Calculated properties

Crystal, Symmetry, Method, Effective mass of electrons [m_0]
NaBe4As3, R-3m, r2SCAN+rVV10, 0.32
KAgCdS2, P2/c, r2SCAN, 0.47
CaPS3, R-3, SG4, 0.96
Cs3RbS2, P-4m2, PBEsol, 0.34